Simulation summary

r2SCAN meta-GGA gives monoclinic Mn3Pd7 (C2/m) (FM state) (remark: doubtful: it includes the strain energy of another functional's geometry) a ΔE_f of -0.40 eV per atom.
rVV10 gives triclinic C4H8N10S8 (P-1) a ΔE_f of 0.15 eV per atom.
MACE-MPA-0 (machine-learned potential) gives tetragonal LiCuSO4 (I-4) a ΔE_f of -1.50 eV per atom.
r2SCAN meta-GGA predicts that rhombohedral Mg2Hg2ZnTe5 (R3m) has a ΔE_f of -0.39 eV per atom.
HSE06 hybrid DFT gives cubic Ba2PtNiSe6 (Fm-3m) (remark: doubtful: it includes the strain energy of another functional's geometry) a ΔE_f of -0.82 eV per atom.
vdW-DF2 gives Zr2TiS2Se4 (P3m1) (remark: doubtful: it includes the strain energy of another functional's geometry) a ΔE_f of -1.43 eV per atom.
DFT (PBEsol) gives rhombohedral Ni3AgCu2Au2 (R3m) a ΔE_f of 0.11 eV per atom.
r2SCAN+rVV10 predicts that 1T-palladium diselenide has a ΔE_f of -0.33 eV per atom.
N12 gives tetragonal YCrCo6 (P4/mmm) (remark: doubtful: it includes the strain energy of another functional's geometry) a ΔE_f of 0.07 eV per atom.
PET-MAD-S 1.6 (machine-learned potential) predicts that tetragonal MgCd2ZnSe4 (P-42m) has a ΔE_f of -0.96 eV per atom.
DFT (PBEsol) predicts that SrPtPb (P213) has a ΔE_f of -0.55 eV per atom.
DFT (PBEsol) gives orthorhombic Ba4MgZn3Ge4 (Imm2) a ΔE_f of -0.49 eV per atom.
PET-OMat-S (machine-learned potential) gives rhombohedral Pt2NiTi3 (R3m) a ΔE_f of -0.39 eV per atom.
r2SCAN+rVV10 gives tetragonal La3PdNi2 (P4/mmm) a ΔE_f of -0.36 eV per atom.
GAM predicts that carbon dioxide-III (remark: doubtful: it includes the strain energy of another functional's geometry) has a ΔE_f of -1.31 eV per atom.
SevenNet-l3i5 (machine-learned potential) gives monoclinic PbGe2F6 (C2/m) (remark: doubtful: it relaxed to a cell whose proportions differ from the given one's by over 8%) a ΔE_f of -2.24 eV per atom.